crystal; symmetry; functional; result
thallium cadmium trifluoride; #161; r2SCAN; "electrons per atom (filled shells, Tl 6s) 1.9; band centre from the valence band top (filled shells, Tl 6s) -1.85 eV; electrons per atom (filled shells, Tl 6p) 0.4; band centre from the valence band top (filled shells, Tl 6p) -2.48 eV; electrons per atom (filled shells, Cd 4d) 9.9; band centre from the valence band top (filled shells, Cd 4d) -5.33 eV"
BaNi(SeO3)2; Pnma; r2SCAN+U; "electrons per atom (filled shells, Ba 5p) 6.0; band centre from the valence band top (filled shells, Ba 5p) -10.82 eV; electrons per atom (filled shells, Ni 3d) 8.2; band centre from the valence band top (filled shells, Ni 3d) -2.34 eV; electrons per atom (filled shells, Se 4p) 2.2; band centre from the valence band top (filled shells, Se 4p) -4.95 eV"
ludwigite-type Ni2CoO2(BO3); -; r2SCAN+U; "electrons per atom (filled shells, O 2p) 5.1; band centre from the valence band top (filled shells, O 2p) -4.14 eV"
Al1 Ca2 Cu1; #38; r2SCAN; "electrons per atom (filled shells, Cu 3d) 9.8; band centre from the Fermi level (filled shells, Cu 3d) -3.13 eV; electrons per atom (filled shells, Al 3p) 3.2; band centre from the Fermi level (filled shells, Al 3p) -1.69 eV"
Cu1 Ni5 Si3; #193; r2SCAN; "electrons per atom (filled shells, Ni 3d) 8.9; band centre from the Fermi level (filled shells, Ni 3d) -2.47 eV; electrons per atom (filled shells, Cu 3d) 9.7; band centre from the Fermi level (filled shells, Cu 3d) -3.69 eV; electrons per atom (filled shells, Si 3p) 3.1; band centre from the Fermi level (filled shells, Si 3p) -5.01 eV"
Cl4 Cr1 Li2; #15; r2SCAN+U; "electrons per atom (filled shells, Cr 3d) 4.6; band centre from the valence band top (filled shells, Cr 3d) -1.82 eV; electrons per atom (filled shells, Cl 3p) 5.6; band centre from the valence band top (filled shells, Cl 3p) -3.67 eV"
O6 Ra2 U1 Y1; #87; r2SCAN+U; "electrons per atom (filled shells, Y 4d) 1.3; band centre from the valence band top (filled shells, Y 4d) -3.41 eV; electrons per atom (filled shells, U 6d) 1.8; band centre from the valence band top (filled shells, U 6d) -3.79 eV; electrons per atom (filled shells, U 5f) 2.6; band centre from the valence band top (filled shells, U 5f) -1.60 eV"
As4 Ca3 Mn3 O16; #14; r2SCAN+U; "electrons per atom (filled shells, O 2p) 5.1; band centre from the valence band top (filled shells, O 2p) -3.54 eV"
Ti2NbGe2; P4/mbm; r2SCAN; "electrons per atom (filled shells, Ti 3d) 3.0; band centre from the Fermi level (filled shells, Ti 3d) -1.74 eV; electrons per atom (filled shells, Nb 4d) 4.4; band centre from the Fermi level (filled shells, Nb 4d) -1.78 eV; electrons per atom (filled shells, Ge 4s) 1.3; band centre from the Fermi level (filled shells, Ge 4s) -9.39 eV"
C13H14O6; #2; r2SCAN+rVV10; "electrons per atom (filled shells, C 2p) 2.7; band centre from the valence band top (filled shells, C 2p) -4.46 eV; electrons per atom (filled shells, H 1s) 0.7; band centre from the valence band top (filled shells, H 1s) -4.74 eV; electrons per atom (filled shells, O 2p) 4.5; band centre from the valence band top (filled shells, O 2p) -3.32 eV"
YMg2Al9; R-3m; r2SCAN; "electrons per atom (filled shells, Y 4d) 2.3; band centre from the Fermi level (filled shells, Y 4d) -2.12 eV; electrons per atom (filled shells, Al 3p) 2.3; band centre from the Fermi level (filled shells, Al 3p) -3.89 eV"
F7 Rb2 Th1; #15; r2SCAN; "electrons per atom (filled shells, Rb 4p) 6.0; band centre from the valence band top (filled shells, Rb 4p) -6.43 eV; electrons per atom (filled shells, Th 6d) 1.1; band centre from the valence band top (filled shells, Th 6d) -2.21 eV; electrons per atom (filled shells, Th 5f) 0.5; band centre from the valence band top (filled shells, Th 5f) -1.28 eV"
Bi1 Gd3 O14 Rh4; #166; r2SCAN; "electrons per atom (filled shells, Gd 5d) 1.1; band centre from the Fermi level (filled shells, Gd 5d) -4.26 eV; electrons per atom (filled shells, Gd 4f) 7.1; band centre from the Fermi level (filled shells, Gd 4f) -3.49 eV; electrons per atom (filled shells, Bi 6s) 1.7; band centre from the Fermi level (filled shells, Bi 6s) -9.06 eV"
BaPd2InSn; P4/nmm; r2SCAN; "electrons per atom (filled shells, In 5p) 2.1; band centre from the Fermi level (filled shells, In 5p) -2.54 eV; electrons per atom (filled shells, Sn 5s) 1.5; band centre from the Fermi level (filled shells, Sn 5s) -7.50 eV; electrons per atom (filled shells, Sn 5p) 3.0; band centre from the Fermi level (filled shells, Sn 5p) -2.60 eV"
gamma′-tetrairon mononitride; #221; r2SCAN; "electrons per atom (filled shells, Fe 3d) 6.6; band centre from the Fermi level (filled shells, Fe 3d) -3.01 eV; electrons per atom (filled shells, N 2p) 4.4; band centre from the Fermi level (filled shells, N 2p) -6.92 eV"
O8 Sn1 Ti3; #3; r2SCAN; "electrons per atom (filled shells, O 2p) 4.9; band centre from the valence band top (filled shells, O 2p) -2.30 eV"
Cs2 Eu1 O12 P4; #82; r2SCAN; "electrons per atom (filled shells, P 3p) 0.8; band centre from the valence band top (filled shells, P 3p) -8.87 eV; electrons per atom (filled shells, O 2p) 4.6; band centre from the valence band top (filled shells, O 2p) -7.26 eV"
C3 Ta4; #12; r2SCAN; "electrons per atom (filled shells, Ta 5d) 3.8; band centre from the Fermi level (filled shells, Ta 5d) -4.09 eV; electrons per atom (filled shells, C 2p) 3.3; band centre from the Fermi level (filled shells, C 2p) -5.08 eV"
Ag1 Ca4 Pt1; #123; r2SCAN; "electrons per atom (filled shells, Pt 5d) 9.6; band centre from the Fermi level (filled shells, Pt 5d) -3.18 eV; electrons per atom (filled shells, Ag 4d) 9.9; band centre from the Fermi level (filled shells, Ag 4d) -5.39 eV"
Au1 Sb2 Zn1; #8; r2SCAN; "electrons per atom (filled shells, Sb 5p) 3.6; band centre from the Fermi level (filled shells, Sb 5p) -3.00 eV"
Ag2 F6 Ga1 Tl1; #148; r2SCAN; "electrons per atom (filled shells, Ga 4s) 0.4; band centre from the valence band top (filled shells, Ga 4s) -6.55 eV; electrons per atom (filled shells, Ga 4p) 0.6; band centre from the valence band top (filled shells, Ga 4p) -4.55 eV; electrons per atom (filled shells, F 2p) 5.6; band centre from the valence band top (filled shells, F 2p) -3.35 eV"
La6InBi2Te3; C2/m; r2SCAN+rVV10; "electrons per atom (filled shells, La 5d) 2.1; band centre from the Fermi level (filled shells, La 5d) -2.42 eV; electrons per atom (filled shells, La 4f) 0.1; band centre from the Fermi level (filled shells, La 4f) -1.86 eV; electrons per atom (filled shells, In 5s) 1.2; band centre from the Fermi level (filled shells, In 5s) -4.96 eV"
Co1 La2 N3; #71; r2SCAN; "electrons per atom (filled shells, La 5d) 1.4; band centre from the Fermi level (filled shells, La 5d) -2.56 eV; electrons per atom (filled shells, La 4f) 0.2; band centre from the Fermi level (filled shells, La 4f) -1.80 eV; electrons per atom (filled shells, Co 3d) 7.2; band centre from the Fermi level (filled shells, Co 3d) -3.04 eV"
AgFe2S3; P21/c; r2SCAN; "electrons per atom (filled shells, Ag 4d) 9.8; band centre from the valence band top (filled shells, Ag 4d) -3.36 eV; electrons per atom (filled shells, Fe 3d) 6.3; band centre from the valence band top (filled shells, Fe 3d) -3.32 eV; electrons per atom (filled shells, S 3p) 4.9; band centre from the valence band top (filled shells, S 3p) -3.41 eV"